HSE06+D3 gives a sheet of Sb6SeTe8 (C2/m) (1 layer) a CBM depth below vacuum of 4.20 eV.
r2SCAN predicts that a substitutional lead impurity at the antimony site in In3SbS6 (P2_1/m) (1 in 4) has a ΔE_sub of 0.05 eV.
GLLB-SC predicts that a sheet of BaSeS (Cmcm) (1 layer) has a theoretical Eg (direct) of 3.330 eV.
PBEsol+DMFT gives a (11-20) film of VGaO2 (vanadium gallium oxide) (about 8 Å thick (on the ordered crystal's own axes)) a largest screened d-shell local moment in the paramagnetic phase of 0.524 μB, a highest instantaneous on-site magnetic moment of the d electrons of 1.730 μB and a quasiparticle mass enhancement of 1.566.
HSEsol predicts that the (110) surface of Mg-In-Bi compound MgInBi (F-43m) (5.0 Å film) has a CBM depth below vacuum of 3.60 eV.
r2SCAN predicts that a substitutional copper impurity at the palladium site (site 3 of 4) in Cr-Mn-Pd compound Cr2MnPd9 (P4/mmm) (1 in 36) has a D(E) averaged from about 0.4 eV below to about 0.4 eV above EF of 1.112 states/eV per atom, an electron spin polarization in an energy window around EF of 32.26 % and a maximum spin magnetic moment on a single atom of 4.310 μB.
HSE06 predicts that MnCo2Ge (manganese cobalt germanide) (I4/mmm) has a cell volume per atom of 11.8 Å^3/atom.
r2SCAN gives neutral indium on the magnesium site in Mg-Rh-Ni-In compound Mg3Rh2NiIn3 (P-62m) (27-atom cell) an average outward displacement of the defect's nearest neighbors of 0.015 Å and a max. displacement of host atoms of 0.073 Å.
MACE-MPA-0 (machine-learned potential) gives Sr2Zr3O8 (strontium zirconium oxide) (C2/m) a heat of formation of -3.40 eV/atom.
LDA gives the (101) surface of Zr4AuGe (P4/mcc) (6.3 Å film) a work function φ of 3.32 eV.
LDA predicts that the (100) surface of La-Ru-Ir compound La4RuIr (Cmmm) (18.8 Å film) (remark: doubtful: it includes the strain energy of another functional's geometry) has a γ_surf of 0.80 J/m2.
PET-OMAD-S (machine-learned potential) gives the (11-20) surface of K2SiH6 (P-3m1) (10.6 Å film) a γ_surf of 0.41 J/m2.
HISS predicts that P substituting for O in YCu3O4 (Pm-3n) (1 in 16) has a D(E) averaged from about 0.4 eV below to about 0.4 eV above EF of 0.275 states/eV per atom.
HSE06 gives Ga2Al4P3As3 (Pmm2) a theoretical largest gap near EF of 1.979 eV and a theoretical HOMO-LUMO energy gap ΔEHL of 1.979 eV.
TM predicts that the (110) surface of Ta-Pd compound Ta2Pd3 (I4/mmm) (7.9 Å film) has a D(E) averaged from about 0.2 eV below to about 0.2 eV above EF of 0.981 states/eV per atom.
r²SCAN+D3(BJ) gives a (11-20)-oriented InGa4NAs4 surface (R3m) (7.8 Å film) a theoretical band-gap energy of 1.20 eV.
r2SCAN predicts that Ga substituting for Ni (next to 4 Ni, 4 Pd and 4 Pt) in FePtPd3Ni3 (P-4m2) (1 in 12) has a D(E) averaged from about 0.4 eV below to about 0.4 eV above EF of 0.867 states/eV per atom, an electron spin polarization in an energy window around EF of -62.20 %, a net magnetic moment of the simulation cell (spin only) of 26.44 μB and a maximum spin magnetic moment on a single atom of 3.437 μB.
r2SCAN predicts that a (001)-oriented GeTe2 surface (C2/c) (20.1 Å film) has a γ_surf of 0.41 J/m2.
LC-ωPBE gives Rh substituting for Mg in zinc-blende MgSe (F-43m) (1 in 27) a theoretical HOMO-LUMO energy gap ΔEHL of 7.363 eV, a net magnetic moment of the simulation cell (spin only) of 3 μB and a maximum spin magnetic moment on a single atom of 2.019 μB.
WC predicts that a (001) film of V2W5 (about 14 Å thick ({310} on the underlying cubic axes), with Cr for the outermost W) (remark: doubtful) has a work function φ of 3.56 eV.
HSE06+D3(BJ) gives a sheet of IrSnSe4 (iridium tin selenide) (C2/m) (4 layers) a D(E) averaged from about 0.2 eV below to about 0.2 eV above EF of 0.391 states/eV per atom.
r2SCAN gives the (100) surface of Sr-Au-Al compound Sr2Au2Al (Fdd2) (10.8 Å film) a work function φ of 2.88 eV.
r2SCAN predicts that the Cu-Au-In compound Cu3Au5In (Cm) (remark: doubtful: it includes the strain energy of another functional's geometry) has a ΔH_mix relative to Au8In (C2/m) and Cu8In (C2/m) of -34.63 meV atom⁻¹.
HSE06 gives La2Rh2Zn (C2/c) a theoretical band-gap energy of 0.00 eV.
r2SCAN predicts that Ge substituting for Pd in kotulskite (PdTe) (P63/mmc) (1 in 16) (remark: doubtful) has a ΔE_sub of 1.29 eV.
PBEsol gives a substitutional barium impurity at the gadolinium site (site 2 of 2) in GdInO3 (gadolinium indium oxide) (P6_3cm) (1 in 6) a unit-cell parameter a of 6.406 Å, a lattice parameter c of 12.35 Å, a ⟨dNN⟩ (dopant site, 7-fold coordination) of 2.652 Å and a relative variation of the volume per atom of 2.722 %.
HISS gives the (10-10) surface of Ba-Zn compound BaZn (P6_3/mmc) (12.0 Å film) a D(E) averaged from about 0.2 eV below to about 0.2 eV above EF of 0.670 states/eV per atom.
r2SCAN gives a substitutional tantalum impurity at the calcium site (11-fold site) in Ca2CuGe2 (calcium copper germanide) (C2/m) (1 in 12) a unit-cell parameter a of 10.44 Å, a lattice parameter b of 4.316 Å, a lattice parameter c of 10.43 Å, a ⟨dNN⟩ (dopant site, 11-fold coordination) of 2.942 Å and a relative variation of the volume per atom of -2.804 %.
PBEsol gives the (100) surface of SrMnSi (strontium manganese silicide) (P4/nmm) (3.9 Å film) a work function φ of 3.52 eV.
r2SCAN gives a substitutional niobium impurity at the cobalt site in CsCl-type CoSi (Pm-3m) (12.5% Nb) (remark: doubtful) a net magnetic moment of the simulation cell (spin only) of 4.641 μB and a maximum spin magnetic moment on a single atom of 0.942 μB.
HSE06 gives Ra2TeF2 (I4/mmm) a theoretical band-gap energy of 3.31 eV.
r2SCAN gives a (100)-oriented MgGa2SiN4 surface (I-42m) (11.4 Å film) a mean nearest-neighbour distance of 1.820 Å, a slab thickness between the outermost nuclei of 11.03 Å and a shortest nearest-neighbor distance of 1.698 Å.